Simulation summary

At the LAK on r2SCAN geometries level, the 96 O atoms in non-crystalline In–Ga–Zn oxide with [In]:[Ga]:[Zn] = 4:2:3 (quenched, defect-free, sample ID 1) (remark: such values missed their lab check; a learned potential made the glass) shows a mean size of the quadrupole coupling C_Q of ¹⁷O (over all) of 3.13 MHz, a mean size of the quadrupole coupling C_Q of ¹⁷O (over the 37 bonded to 3 metals) of 4.36 MHz and a mean size of the quadrupole coupling C_Q of ¹⁷O (over the 59 bonded to 4 metals) of 2.35 MHz.
According to r2SCAN, the 96 O atoms in amorphous InGaZnO4 (defect-free, quenched sample 1) (remark: such values missed their lab check; a learned potential made the glass) has a mean size of the quadrupole coupling C_Q of ¹⁷O (over all) of 3.85 MHz, a mean size of the quadrupole coupling C_Q of ¹⁷O (over the 54 bonded to 3 metals) of 4.83 MHz and a mean size of the quadrupole coupling C_Q of ¹⁷O (over the 42 bonded to 4 metals) of 2.60 MHz.
At the HSE06 on r2SCAN geometries level, the 96 O atoms in non-crystalline In–Ga–Zn oxide with [In]:[Ga]:[Zn] = 1:3:2 (quenched, defect-free, sample ID 7) (remark: such values missed their lab check; a learned potential made the glass) shows a mean size of the quadrupole coupling C_Q of ¹⁷O (over all) of 4.45 MHz, a mean size of the quadrupole coupling C_Q of ¹⁷O (over the 70 bonded to 3 metals) of 5.14 MHz and a mean size of the quadrupole coupling C_Q of ¹⁷O (over the 25 bonded to 4 metals) of 2.43 MHz.
At the r2SCAN level, the 102 O atoms in amorphous InZnO_x (In/Zn = 5/1) (quenched, defect-free, sample ID 2) (remark: such values missed their lab check; a learned potential made the glass) shows a mean size of the quadrupole coupling C_Q of ¹⁷O (over all) of 2.99 MHz, a mean size of the quadrupole coupling C_Q of ¹⁷O (over the 30 bonded to 3 metals) of 4.48 MHz and a mean size of the quadrupole coupling C_Q of ¹⁷O (over the 71 bonded to 4 metals) of 2.40 MHz.
According to HSE06 on r2SCAN geometries, the 102 O atoms in non-crystalline In–Ga–Zn oxide with [In]:[Ga]:[Zn] = 1:4:1 (quenched, defect-free, sample ID 1) (remark: such values missed their lab check; a learned potential made the glass) has a mean size of the quadrupole coupling C_Q of ¹⁷O (over all) of 4.68 MHz, a mean size of the quadrupole coupling C_Q of ¹⁷O (over the 79 bonded to 3 metals) of 5.20 MHz and a mean size of the quadrupole coupling C_Q of ¹⁷O (over the 23 bonded to 4 metals) of 2.90 MHz.
According to HSE06 on r2SCAN geometries, the 84 O atoms in non-crystalline In–Ga–Zn oxide with [In]:[Ga]:[Zn] = 1:1:4 (quenched, defect-free, sample ID 4) (remark: such values missed their lab check; a learned potential made the glass) has a mean size of the quadrupole coupling C_Q of ¹⁷O (over all) of 3.20 MHz, a mean size of the quadrupole coupling C_Q of ¹⁷O (over the 23 bonded to 3 metals) of 4.82 MHz and a mean size of the quadrupole coupling C_Q of ¹⁷O (over the 61 bonded to 4 metals) of 2.59 MHz.
According to r2SCAN with semicore states, the 90 O atoms in non-crystalline In–Ga–Zn oxide with [In]:[Ga]:[Zn] = 5:1:6 (quenched, defect-free, sample ID 4) (remark: such values missed their lab check; a learned potential made the glass) has a mean size of the quadrupole coupling C_Q of ¹⁷O (over all) of 3.05 MHz, a mean size of the quadrupole coupling C_Q of ¹⁷O (over the 23 bonded to 3 metals) of 4.43 MHz and a mean size of the quadrupole coupling C_Q of ¹⁷O (over the 65 bonded to 4 metals) of 2.61 MHz.
At the LAK on r2SCAN geometries level, the 98 O atoms in non-crystalline In–Ga–Zn oxide with [In]:[Ga]:[Zn] = 3:1:1 (quenched, defect-free, sample ID 2) (remark: such values missed their lab check; a learned potential made the glass) shows a mean size of the quadrupole coupling C_Q of ¹⁷O (over all) of 2.87 MHz, a mean size of the quadrupole coupling C_Q of ¹⁷O (over the 32 bonded to 3 metals) of 4.09 MHz and a mean size of the quadrupole coupling C_Q of ¹⁷O (over the 66 bonded to 4 metals) of 2.28 MHz.
At the r2SCAN with semicore states level, the 90 O atoms in amorphous GaZnO_x (Ga/Zn = 1/1) (quenched, defect-free, sample ID 1) (remark: such values missed their lab check; a learned potential made the glass) shows a mean size of the quadrupole coupling C_Q of ¹⁷O (over all) of 4.23 MHz, a mean size of the quadrupole coupling C_Q of ¹⁷O (over the 55 bonded to 3 metals) of 5.09 MHz and a mean size of the quadrupole coupling C_Q of ¹⁷O (over the 33 bonded to 4 metals) of 2.77 MHz.
At the HSE06 on r2SCAN geometries level, the 81 O atoms in amorphous InZnO_x (In/Zn = 1/3) (quenched, defect-free, sample ID 2) (remark: such values missed their lab check; a learned potential made the glass) shows a mean size of the quadrupole coupling C_Q of ¹⁷O (over all) of 2.43 MHz, a mean size of the quadrupole coupling C_Q of ¹⁷O (over the 5 bonded to 3 metals) of 4.28 MHz, a mean size of the quadrupole coupling C_Q of ¹⁷O (over the 67 bonded to 4 metals) of 2.33 MHz and a mean size of the quadrupole coupling C_Q of ¹⁷O (over the 9 bonded to 5 metals) of 2.20 MHz.
According to r2SCAN, the 78 O atoms in amorphous InZnO_x (In/Zn = 1/5) (quenched, defect-free, sample ID 1) (remark: such values missed their lab check; a learned potential made the glass) has a mean size of the quadrupole coupling C_Q of ¹⁷O (over all) of 2.40 MHz, a mean size of the quadrupole coupling C_Q of ¹⁷O (over the 6 bonded to 3 metals) of 3.71 MHz, a mean size of the quadrupole coupling C_Q of ¹⁷O (over the 67 bonded to 4 metals) of 2.32 MHz and a mean size of the quadrupole coupling C_Q of ¹⁷O (over the 5 bonded to 5 metals) of 1.95 MHz.
According to HSE06 on r2SCAN geometries, the 98 O atoms in non-crystalline In–Ga–Zn oxide with [In]:[Ga]:[Zn] = 2:2:1 (quenched, defect-free, sample ID 5) (remark: such values missed their lab check; a learned potential made the glass) has a mean size of the quadrupole coupling C_Q of ¹⁷O (over all) of 3.85 MHz, a mean size of the quadrupole coupling C_Q of ¹⁷O (over the 54 bonded to 3 metals) of 4.86 MHz and a mean size of the quadrupole coupling C_Q of ¹⁷O (over the 44 bonded to 4 metals) of 2.63 MHz.